Calculated properties

[harmonic transition-state theory on optB88-vdW//rev-vdW-DF2] elementary step CH2C(O)CHC(O)O* + O* → CHC(O)CHC(O)O* + OH* on Rh(100) (remark: the same calculation in rev-vdW-DF2 missed its lab check on barriers): log10 of the site-normalized forward rate constant in s⁻¹ at unit coverages, 200 °C = -0.7, log10 of the site-normalized forward rate constant in s⁻¹ at unit coverages, 300 °C = 1.6, log10 of the site-normalized forward rate constant in s⁻¹ at unit coverages, 400 °C = 3.2, log10(k_rev/s⁻¹) at 300 °C, per site at unit coverages = 4.0
[harmonic transition-state theory on r2SCAN+rVV10//rev-vdW-DF2] reaction Hf(N(CH3)2)Cp(NH)* → Hf(N(CH3)2)CpN* + H* on Hf/N-terminated HfN(100) (remark: the same calculation in rev-vdW-DF2 missed its lab check on barriers; the barrier may be too low, as DFT didn't follow the whole path): log10(k1/s⁻¹), forward step, T = 200 °C = -2.1, log10(k1/s⁻¹), forward step, T = 300 °C = 0.5, log10(k1/s⁻¹), forward step, T = 400 °C = 2.3, log10(k_rev/s⁻¹) at 300 °C, per site at unit coverages = 0.7
[harmonic transition-state theory on optB88-vdW//rev-vdW-DF2] reaction ScCp2Cl* → ScCpCl* + (Cp)* on Sc/Si-terminated ScSi(010) (axes c < a < b) (remark: the same calculation in rev-vdW-DF2 missed its lab check on barriers; DFT didn't follow the whole path): log10(k1/s⁻¹), forward step, T = 200 °C = 10.3, log10(k1/s⁻¹), forward step, T = 300 °C = 10.8, log10(k1/s⁻¹), forward step, T = 400 °C = 11.2, log10(k_rev/s⁻¹) at 300 °C, per site at unit coverages = 9.6, log₁₀ of the surface reaction probability per collision from the gas phase at 300 °C = 0.0
[harmonic transition-state theory on r2SCAN+rVV10//rev-vdW-DF2] surface step Al(CH3)2* + RuCl2(CO)3* → Al(CH3)2Cl* + RuCl(CO)3* on the Al/Ru-terminated (110) face of RuAl (remark: the same calculation in rev-vdW-DF2 missed its lab check on barriers; the saddle is only one stage's, and another may be higher; the barrier may be too low, as DFT didn't follow the whole path; the barrier may be far too high, as the path may not begin at the reactant's lowest pose; DFT didn't follow the whole path; the slab's lower magnetic state isn't used): log10 of the site-normalized forward rate constant in s⁻¹ at unit coverages, 200 °C = -14.9, log10 of the site-normalized forward rate constant in s⁻¹ at unit coverages, 300 °C = -10.4, log10 of the site-normalized forward rate constant in s⁻¹ at unit coverages, 400 °C = -7.2, log10(k_rev/s⁻¹) at 300 °C, per site at unit coverages = -16.0
[harmonic transition-state theory on rev-vdW-DF2] SiH4* → SiH3* + H* on Cl-precovered, Si-terminated tetragonal MoSi2(112) (4.8 Cl/nm²), 1.24 nm² surface supercell (remark: this method missed its lab check on clean surfaces' barriers; the saddle has no imaginary mode on a rigid slab): log10(k1/s⁻¹), forward step, T = 200 °C = 8.9, log10(k1/s⁻¹), forward step, T = 300 °C = 9.2, log10(k1/s⁻¹), forward step, T = 400 °C = 9.4
[harmonic transition-state theory on r2SCAN+rVV10//rev-vdW-DF2] reaction MoH2Cp2* + H* → MoH2(Cp)* + CpH* on Mo(321) precovered with 10.8 H per nm², 1.67 nm² surface supercell (remark: the same calculation in rev-vdW-DF2 missed its lab check on clean surfaces' barriers; an adsorbate's ring lies on the surface, and has nearly left its metal; a lower path, on which other bonds change too, may exist; only an estimate, as no saddle converged; may be too fast, as any rise to the separated fragments isn't counted): log10 of the site-normalized forward rate constant in s⁻¹ at unit coverages, 200 °C = -10.3, log10 of the site-normalized forward rate constant in s⁻¹ at unit coverages, 300 °C = -6.1, log10 of the site-normalized forward rate constant in s⁻¹ at unit coverages, 400 °C = -3.2
[harmonic transition-state theory on optB88-vdW//rev-vdW-DF2] CH3CH2I(a) → C2H5(a) + I(a) on Ru(0001) precovered with 1.3 2,4-dimethylpentadienyl/nm², 1.59 nm² cell, dmpd: 2,4-dimethylpentadienyl (remark: the same calculation in rev-vdW-DF2 missed its lab check on clean surfaces' barriers; further bonds break past the saddle): log10(k1/s⁻¹), forward step, T = 200 °C = 11.9, log10(k1/s⁻¹), forward step, T = 300 °C = 12.1, log10(k1/s⁻¹), forward step, T = 400 °C = 12.2, log10(k_rev/s⁻¹) at 300 °C, per site at unit coverages = -0.5
[harmonic transition-state theory on rev-vdW-DF2] *HCOOH → *COOH + *H on CH2CHCH2*-precovered Ir(111), 2.9 CH2CHCH2* nm⁻², 1.03 nm² surface supercell (remark: this method missed its lab check on clean surfaces' barriers): log10(k1/s⁻¹), forward step, T = 200 °C = 5.1, log10(k1/s⁻¹), forward step, T = 300 °C = 6.3, log10(k1/s⁻¹), forward step, T = 400 °C = 7.1, log10(k_rev/s⁻¹) at 300 °C, per site at unit coverages = 0.0
[harmonic transition-state theory on optB88-vdW//rev-vdW-DF2] AlH(CH3)2Cl(ads) → Al(CH3)2Cl(ads) + H(ads) on Al/Cu-terminated η2-CuAl(001) in the b < c < a axis setting (remark: the same calculation in rev-vdW-DF2 missed its lab check on barriers): log10(k1/s⁻¹), forward step, T = 200 °C = 5.9, log10(k1/s⁻¹), forward step, T = 300 °C = 6.9, log10(k1/s⁻¹), forward step, T = 400 °C = 7.7, log10(k_rev/s⁻¹) at 300 °C, per site at unit coverages = 8.4
[harmonic transition-state theory on r2SCAN+rVV10//rev-vdW-DF2] *CHOH → *COH + *H on Ni2Al3(10-11) (Al-terminated) (remark: the same calculation in rev-vdW-DF2 missed its lab check on barriers): log10(k1/s⁻¹), forward step, T = 200 °C = -1.8, log10(k1/s⁻¹), forward step, T = 300 °C = 1.0, log10(k1/s⁻¹), forward step, T = 400 °C = 2.9, log10(k_rev/s⁻¹) at 300 °C, per site at unit coverages = -1.4
[harmonic transition-state theory on RPBE//rev-vdW-DF2] reaction H2* + Cl* → HCl* + H* on Si-terminated NiSi2(111) precovered with 9.5 Cl per nm², 1.15 nm² surface supercell (remark: the surface itself rearranges; the barrier may be too high, as the path starts above the reactants' lowest state; the layer rearranges into a higher form than its reference, and a lower one may exist; DFT didn't follow the whole path): log10 of the site-normalized forward rate constant in s⁻¹ at unit coverages, 200 °C = -12.4, log10 of the site-normalized forward rate constant in s⁻¹ at unit coverages, 300 °C = -8.5, log10 of the site-normalized forward rate constant in s⁻¹ at unit coverages, 400 °C = -5.8, log10(k_rev/s⁻¹) at 300 °C, per site at unit coverages = -11.9
[harmonic transition-state theory on RPBE//rev-vdW-DF2] elementary step Al(CH3)2Cl* → Al(CH3)Cl* + CH3* on IrAl(110) (Al/Ir termination) precovered with 2.9 CH2CHCH2 per nm², 1.02 nm² surface supercell (remark: no saddle, and the path may rise further; may be too fast, as any rise to the separated fragments isn't counted): log10(k1/s⁻¹), forward step, T = 200 °C = 9.0, log10(k1/s⁻¹), forward step, T = 300 °C = 9.7, log10(k1/s⁻¹), forward step, T = 400 °C = 10.1, log10 γ (reaction probability per gas-phase collision with the surface, no blocking by the layer, 300 °C) = -8.8
[harmonic transition-state theory on optB88-vdW//rev-vdW-DF2] surface reaction SiC(CH3)(NCH3)2(ads) → Me-amd(ads) + Si(ads) on Ni(111), Me-amd: N,N'-dimethylacetamidinate (remark: the same calculation in rev-vdW-DF2 missed its lab check on barriers; the saddle has no imaginary mode on a rigid slab): log10(k1/s⁻¹), forward step, T = 200 °C = 11.8, log10(k1/s⁻¹), forward step, T = 300 °C = 12.0, log10(k1/s⁻¹), forward step, T = 400 °C = 12.1, log10(k_rev/s⁻¹) at 300 °C, per site at unit coverages = -3.3
[harmonic transition-state theory on rev-vdW-DF2] elementary step Ta(CH3)3Cl2* → Ta(CH3)3Cl* + Cl* on the Si termination of TaSi2(10-12) at 17.7 nm⁻² Ta precoverage, 1.53 nm² surface supercell (remark: this method missed its lab check on clean surfaces' barriers; the surface itself rearranges; it may split as it lands; the layer has a lower arrangement that the search missed; the barrier may be far too high, as the path may not begin at the reactant's lowest pose; may be too fast, as any rise to the separated fragments isn't counted): log10(k1/s⁻¹), forward step, T = 200 °C = 10.4, log10(k1/s⁻¹), forward step, T = 300 °C = 10.7, log10(k1/s⁻¹), forward step, T = 400 °C = 11.0
[harmonic transition-state theory on rev-vdW-DF2] reaction SiH3CH3* → CH3* + SiH3* on Ni/Si-terminated NiSi(111) precovered with 1.9 (EtCp) per nm², 1.54 nm² surface supercell (remark: this method missed its lab check on clean surfaces' barriers; only an estimate, as no saddle converged): log10(k1/s⁻¹), forward step, T = 200 °C = 1.9, log10(k1/s⁻¹), forward step, T = 300 °C = 3.6, log10(k1/s⁻¹), forward step, T = 400 °C = 4.8, log10(k_rev/s⁻¹) at 300 °C, per site at unit coverages = -6.4, log10 γ (reaction probability per gas-phase collision with the surface, no blocking by the layer, 300 °C) = -9.4
[harmonic transition-state theory on optB88-vdW//rev-vdW-DF2] reaction iPr-amd* → CH3CH(CH3)NC(CH3)N* + CH3CHCH3* on Al/Cu-terminated θ-CuAl2(101), iPr-amd: N,N'-diisopropylacetamidinate (remark: the same calculation in rev-vdW-DF2 missed its lab check on barriers): log10(k1/s⁻¹), forward step, T = 200 °C = -1.4, log10(k1/s⁻¹), forward step, T = 300 °C = 1.3, log10(k1/s⁻¹), forward step, T = 400 °C = 3.2, log10(k_rev/s⁻¹) at 300 °C, per site at unit coverages = -4.7